Within r²SCAN, monoclinic Co3NiB4 (space group Cm) is found to have a calculated density of 7.520 g/cm^3, a ⟨dNN⟩ of 1.935 angstrom, a lattice constant a of 5.745 angstrom, a unit cell dimension b of 5.978 angstrom, a unit cell dimension c of 3.862 angstrom and a conventional unit-cell parameter β of 111.8 degrees.

monoclinic PtPdV6Si2Ge2 (space group Pm) was studied in HISS (remark: doubtful: it includes the strain energy of another functional's geometry), where its energy of mixing ΔE_mix (reference states: PtPdV6Si4 and PtPdV6Ge4, both in space group Pm) equals 3.508 meV atom⁻¹.